Simulation summary

Crystal & Space group & Case & Functional & Surface energy [J/m2] \\
\hline
Pb2SnTiO6 & #87 & (1 0 0) facet, t_film = 8.5 Å & DFT-PBE & 0.80 \\